{"compound": "CF2 adsorbed on freestanding graphene", "system": "non-dissociative adsorption, θ = 0.77 nm⁻²", "method": "r2SCAN+rVV10", "d_min(C_ads···C_surf), nonbonded [angstrom]": 2.97, "maximum adsorption-induced C–F bond length change [angstrom]": 0.004}